Simulation summary

Ga₂SeS (space group #186), freestanding sheet, 1L nanosheet by PBE (remark: doubtful) → ionization energy 6.19 eV